formula  space group  functional  result  experiment
Th2GeSe  R-3m  r²SCAN+rVV10  resistivity times mean free path along worst axis 15.8 ×10⁻¹⁶ Ω m²  -
intermetallic BaMg3Au2  P6/mmm  r²SCAN  colour CIELAB (L*) 89; colour CIELAB (a*) 0.00; colour CIELAB (b*) 5; colour CIELAB (C*) 5  -
CsSrSbBr6  P312  r²SCAN+rVV10  electron density of states mass 1.6 m_e; effective density of conduction states at 300 K 5.2e+19 per cm³; distance to the next conduction band 0.31 eV; hole mass 16 m_e; hole density of states mass 15 m_e; effective density of valence states at 300 K 1.4e+21 per cm³  -
MoAs2S  C2/m  r²SCAN  plasma frequency 3.21 eV; rms Fermi velocity 6.56 ×10⁵ m/s; resistivity times mean free path 33.9 ×10⁻¹⁶ Ω m²; lowest plasma frequency 0.79 eV; highest plasma frequency 5.25 eV; resistivity times mean free path along best axis 13.3 ×10⁻¹⁶ Ω m²  -
potassium lithium hafnium sulfide K2Li2HfS4  C2/m  r²SCAN  electron density of states mass 1.9 m_e; effective density of conduction states at 300 K 6.8e+19 per cm³; distance to the next conduction band 1.53 eV; hole mass 0.93 m_e; hole density of states mass 2.2 m_e; effective density of valence states at 300 K 8.3e+19 per cm³  -
Cu2CdGeS4 (copper cadmium germanium sulfide)  I-42m  r²SCAN  electron effective mass 0.16 electron masses  -
TlZnRuF6  Imma  r²SCAN  energy above hull 44 meV/atom; cohesive energy 3.81 eV/atom; density 5.74 g/cm³; formation energy with spin-orbit coupling -2.107 eV/atom  -
ZrMnAs2  P4/nmm  r²SCAN  electrons per atom (filled shells, Zr 4d) 3.1; band centre from the Fermi level (filled shells, Zr 4d) -3.21 eV; electrons per atom (filled shells, Mn 3d) 5.7; band centre from the Fermi level (filled shells, Mn 3d) -2.49 eV; electrons per atom (filled shells, As 4s) 1.6; band centre from the Fermi level (filled shells, As 4s) -11.93 eV  -
intermetallic PtAuZn  Amm2  r²SCAN  states at the Fermi level per eV per atom of its element (Pt 5d) 0.15; states at the Fermi level per eV per atom of its element (Au 5d) 0.053; states at the Fermi level per eV per atom of its element (Zn 3d) 0.005  -
intermetallic Zr5In4Al  P4/mmm  r²SCAN  colour CIELAB (L*) 73; colour CIELAB (a*) 3; colour CIELAB (b*) 0.00; colour CIELAB (C*) 3  -
Ba4Cu3Zn  Pmm2  r²SCAN  absorption of a small sphere in water (400 to 700 nm) 38 μm²/μm³; absorption of a small sphere in water (700 to 1350 nm) 7.3 μm²/μm³  -
C4H12N4O7Zn  P-1  HSE  calculated least direct gap 5.30 eV; calculated band gap with spin-orbit coupling 5.22 eV  -
Na3Y3NpSe8  R-3m  r²SCAN+rVV10  nearest neighbours (Np–Se) 2.84 Å; nearest neighbours (Y–Se) 2.86 Å; nearest neighbours (Na–Se) 3.00 Å  -
CaSc3Zn4  P4/mmm  r²SCAN  interband ε2 (3 eV) 11; interband ε2 (5 eV) 4.9  -
europium platinum germanide EuPtGe  P213  r²SCAN  states at the Fermi level per eV per atom of its element (Eu 5d) 0.17; states at the Fermi level per eV per atom of its element (Eu 4f) 0.92; states at the Fermi level per eV per atom of its element (Pt 5d) 0.084; states at the Fermi level per eV per atom of its element (Ge 4s) 0.011; states at the Fermi level per eV per atom of its element (Ge 4p) 0.16  -
Hf3Zr2Rh2  C2/m  r²SCAN  colour CIELAB (L*) 78; colour CIELAB (a*) -1; colour CIELAB (b*) 3; colour CIELAB (C*) 3  -
NbP2NCl12  C2/c  r²SCAN+rVV10  field gradient Vzz (N) 6.69 ×10²¹ V/m²; field gradient's asymmetry (N) 0.17; quadrupole coupling size (N) 3.31 MHz; highest NQR line (N) 2.62 MHz  -
Y8Sb3AsTe4  R-3m  r²SCAN+rVV10  unscreened plasma energy of free electrons 3.91 eV; least unscreened plasma energy over polarisations 3.60 eV; lowest plasmon 1.40 eV; width of clear window above plasmon 0.00 eV; sunlight absorbed by an opaque piece 60 %; daylight through a 10 nm film 54 %  -
Ba2CeZrS6  P21/c  HSE  calculated band gap 2.10 eV  -
NaLa2(CO3)3F  P-6m2  r²SCAN  hole mass (in the ab plane) 1.4 m_e  -
cubic barium cerate  -  r²SCAN  calculated band gap 2.62 eV  BaCeO3 (Pnma): optical gap 3.1 eV (powder, onset of absorption edge, air-annealed, optical transmission)
intermetallic HfAu6Al  C2/m  r²SCAN  permittivity at 633 nm (ε1) -9.3; permittivity at 633 nm (ε2) 26  -
intermetallic La2CoCu  P21/m  r²SCAN  quadrupole coupling size (Cu) 33.0 MHz; highest NQR line (Cu) 16.5 MHz  -
yttrium tin telluride Y4SnTe3  Cmmm  r²SCAN+rVV10  states at Fermi level with spin-orbit coupling 0.36 per eV per atom  -